Computed values

When an unsupported (111) nanosheet comprising 6 cationic layers of orthorhombic Pca21-ZrO₂ (polar c axis, 1×2 supercell, 2 OH⁻ adsorbed on the positive surface and as many H⁺ on the negative, 2 Al substituting for Zr and 1 O vacancy, all per 92 Å² cell, dopants in the central layers) is calculated with LDA on r2SCAN+rVV10 geometries (remark: not checked against measurements), the solution energy E_sol with respect to α-alumina and monoclinic ZrO₂ is 1.731 eV per Al.

We ran r2SCAN on r2SCAN+rVV10 geometries on a free-standing (001) film of 6 cation layers cut from polar orthorhombic (Pca21) HfO2 (polar axis c, 1×2 cell, with 2 × (OH⁻ added on the positive face and H⁺ added on the negative face), doped with 1 Al for Hf and 1 F for O per 52 Å² cell, dopants in the middle layers) (remark: not checked against measurements; includes a rearrangement of a face) and found that its incorporation energy per incorporated Al, from α-Al2O3 plus HF, with m-HfO₂ and H₂O as by-products is -0.461 eV per Al.